First-principles data

formula	symmetry	method	volume [Å³/atom]
tetragonal Pb₂SnS₂Se	#107	PET-OMat-S (machine-learned potential)	27.8